Crystal; System; Theory; Remark; Result
polar dissociation SnH2Br + e⁻ → Br⁻ + SnH2⁺ (weakly associated fragments) + e⁻ in the gas phase; -; PBE0-D3(BJ)//ωB97X-D3(BJ); not checked against measurements; thermochemical reaction threshold ΔE(0 K) 6.92 eV
HCl adsorbed on Si-terminated tetragonal MoSi2(112) precovered with 3.2 CH per nm²; 1.24 nm² cell; rev-vdW-DF2; -; internal Cl-H bond length of the adsorbate 1.32 angstrom